First-principles data

formula; symmetry; system; method; remark; result
polar orthorhombic (Pca21) HfO2 with Zr on 50% of the cation sites; -; stress-free, one quasi-random Hf16Zr16O64 cell, uniform polarization reversal with the polar and spacer layers swapping roles; DFT (LDA); "not checked against measurements; another path to the same state is lower"; ΔE_sw (switching barrier) 145.2 meV per formula unit
monoclinic ZrO2; P21/c; interstitial Ti; DD-RSH-CAM; -; "shortest Ti–O separation, defect charge +4 1.80 Å; shortest Ti–O separation, defect charge +3 1.91 Å; shortest Ti–O separation, defect charge +2 1.92 Å; shortest Ti–O separation, defect charge +1 2.01 Å; shortest Ti–O separation, defect charge 0 2.01 Å; shortest Ti–O separation, defect charge -1 2.02 Å"
reaction TiCpCl3(g) + 3 AlH3(N(CH3)3)(g) → TiAl(s) + AlCp(g) + AlCl3(g) + 3 N(CH3)3(g) + 9/2 H2(g); -; -; ωB97M(2) with measured sublimation enthalpies and rev-vdW-DF2's formation energy of the solid; the same calculation in ωB97M-V missed its lab check; heat of reaction at 298 K (ΔH) 1.64 eV
gas-phase ion-pair formation e⁻ + AlMe(NCO) → Al(NCO)⁺ + CH3⁻ + e⁻; -; -; PBE0-D3(BJ)//ωB97X-D3(BJ); not checked against measurements; E_th (thermochemical, 0 K) 10.72 eV
clean RuAl(110); -; "surface Ru atom (bonded to 6 Al and 4 Ru, and to Zn of the adsorbate; 0.1 Å above the adsorbate-free surface's top heavy atom; one of 2 alike) beside intact adsorbed ZnMe2, coverage 1.00 per nm²"; PBEsol ΔSCF on r2SCAN+rVV10 geometries; "its lab check passed, but had no case like this; its calibration, in a metal, may not carry over; at best metastable, as a reacted form is lower"; Ru 3d5/2 core-electron binding energy (CEBE) from E_F on a scale anchored to one measured line 278.81 eV
AlHMe2 adsorbed on bare C54-TiSi2(001); -; coverage 0.64 per nm², reacted: split into AlC2H6 (on Si and Ti) and H (on Si and Ti), 1 Al-H bond opened; r2SCAN+rVV10; "not checked against measurements; the thin slab distorts; counts from the monomer, though the vapour can be largely dimers; the surface is metastable, as it has a lower form; other products may be lower"; E_ads for reactive adsorption from the gas phase (negative if exothermic) -2.34 eV
amorphous In-Zn oxide (In:Zn = 5:1); -; In atom (bonded to 5 O at 1.99 to 2.28 Å), defect-free, quenched sample 1; HSE06 on r2SCAN geometries; "such values missed their lab check, which had only other elements; a learned potential made the glass; the sign means little, as η is near 1"; C_Q(¹¹⁵In) 307 MHz
bare W(110) slab; -; "reaction Hf(OiPr)4 → Hf(OiPr)3* + OiPr* (Hf(OiPr)4 = tetraisopropoxohafnium) at a full inhibitor layer of acetic acid (bound by AcOH → C2H3O2* + ½ H2; 7.4 per nm²), 1.48 nm² cell"; rev-vdW-DF2//r2SCAN+rVV10; "not checked against measurements; from a constrained structure, not a true saddle"; "saddle-point energy relative to the isolated reactants 8.30 eV; activation barrier from the adsorbed state 9.05 eV; ΔE‡ shift of the TS level by the inhibitor (inhibited − uninhibited, best site on each) 11.20 eV"
first transition state in the aqueous cleavage of the Si-O bond of Si(OH)2F-OSiH3 (a cluster model of SiO2) by HF with HCl; -; "3 further explicit waters, etchant at 1 mol/L, its parts already together, associative path; at this point: Si-F forms and H transfer"; B3LYP-D4/C-PCM; -; "Si–O_LG distance (LG: leaving group) 1.615 Å; imaginary frequency (absolute value) 208 1/cm; forming Si–F bond distance 2.221 Å; angle θ between the incipient bond and the bond to the leaving group (LG) 83 deg"
Hf₀.₅Zr₀.₅O₂ in the polar orthorhombic Pca2_1 structure with Y replacing 6.25% and Sc replacing 6.25% of the cations, charge-balanced by vacancies on 3.12% of the O sites; -; stress-free, one quasi-random Hf14Zr14Y2Sc2O62 cell, uniform polarization reversal with oxygen crossing the cation planes, through Pbcm; r2SCAN+rVV10; the polar phase is strongly distorted; "volume per cation site at the transition state 33.62 Å3; calculated bandgap (at the transition state) 4.06 eV"
isolated neutral S–Sb diatomic system; -; lowest electronic state found, classical scattering by the repulsive part of the potential, by centre-of-mass energy; scalar-relativistic LDA; not checked against measurements; "diffusion cross section at 100 eV 4.25 Å²; diffusion cross section at 300 eV 2.53 Å²; diffusion cross section at 1000 eV 1.32 Å²; diffusion cross section at 3000 eV 0.635 Å²"
4H-SiC; P63mc; vacancy of C next to a vacancy of Si, 4H polytype, charge +1, spin 3/2, on the hexagonal site of C and the hexagonal site of Si, about C3v symmetry, nucleus: Si with 4 C at 1.84 to 1.90 Å, 1.84 Å from the atom with the most spin, mean of 6 alike; r2SCAN on HSE06 geometries; "a state with opposed spins is lower; not HSE06's ground state; the isotropic part lacks core polarization"; "isotropic hyperfine constant a(²⁹Si) 10.9 MHz; silicon-29 dipolar hyperfine coupling constant (A∥ − A_iso)/2 0.18 MHz"